DFT results

We ran r2SCAN on V(Br)⁰ in FeNaCs2Br6 in No. 139 (30-atom supercell, referenced to the pure elements) (remark: not the ground state) and found that its formation energy is 1.37 eV.
When a neutral Cr interstitial in Cr in Im-3m (32-atom cell, from the pure elements) is calculated with r2SCAN (remark: doubtful), the formation energy is 6.74 eV.
When Sn(Mg)⁰ in SnRuMg2 in No. 194 (32-atom supercell, referenced to the pure elements) is calculated with r²SCAN+rVV10, the formation energy is -0.36 eV.
When V(Si)⁰ in AlPt5Si in No. 123 (28-atom supercell, referenced to the pure elements) is calculated with TM (remark: doubtful: it includes the strain energy of another functional's geometry), the formation energy is 4.83 eV.
We ran PET-OMAD-S (machine-learned potential) on a neutral H interstitial in AgPbSeF in P4/nmm (32-atom cell, from the pure elements) and found that its formation energy is 0.80 eV.
When a neutral O vacancy in BaP2O4H4 in Ccce (44-atom cell, from the pure elements) is calculated with PBEsol (remark: doubtful: it includes the strain energy of another functional's geometry), the formation energy is 4.25 eV.
When V(S)⁰ (3-fold site) in ZrCu2Tl2S4 in No. 12 (27-atom supercell, referenced to the pure elements) is calculated with r2SCAN, the formation energy is 3.37 eV.
When Fe(Ni)⁰ (next to 4 Co, 4 Ni and 4 Pd) in Ni4PdCo2Fe in No. 115 (32-atom supercell, referenced to the pure elements) is calculated with r²SCAN+rVV10, the formation energy is -0.33 eV.
We ran r2SCAN on Hf(i)⁰ in ordered Hf0.8Zr0.2C in No. 139 (50-atom supercell, referenced to the pure elements) and found that its formation energy is 9.95 eV.
We ran SevenNet-l3i5 (machine-learned potential) on V(Te)⁰ (next to 3 Cd and 1 Zn) in ordered Cd0.5Hg0.25Zn0.25Te in No. 6 (32-atom supercell, referenced to the pure elements) and found that its formation energy is 2.19 eV.
We ran optPBE-vdW on Va(O)⁰ (next to 1 Nb and 1 W) in W2NbVO10 in No. 99 (28-atom supercell, referenced to the pure elements) (remark: doubtful: it includes the strain energy of another functional's geometry) and found that its formation energy is 5.48 eV.
When N(i)⁰ in WTa in No. 2 (W-rich environment, 32 atoms per supercell) is calculated with PBEsol, the formation energy is -1.87 eV.